With r2SCAN, we obtain for interstitial O in cubic boron monoarsenide (neutral) (remark: rough, as an atom is too loosely held to be harmonic) an on-site spring constant k_min of oxygen in the most compliant direction of 1.4 eV/Å², a middle eigenvalue of the on-site force-constant matrix of O of 10.1 eV/Å² and an O self-force constant along the stiffest principal axis of 61.6 eV/Å². Calculations on interstitial O in aluminium nitride (AlN) (charge -2) with HSE06 yield an on-site spring constant k_min of oxygen in the most compliant direction of 15.6 eV/Å², a middle eigenvalue of the on-site force-constant matrix of O of 26.3 eV/Å² and an O self-force constant along the stiffest principal axis of 26.3 eV/Å².